Cl_O in a-InGaZnO₄ (cooling rate 270 K/ps), charge -1, as a chloride ion, with two electrons trapped near it, with Cl bonded to Zn at 2.28 Å, Zn at 2.55 Å, In at 2.76 Å; r2SCAN (remark: a learned potential made the glass); ω_max of the defect (harmonic, host fixed): 250 cm^-1; Bader charge on that Cl atom: -0.67 e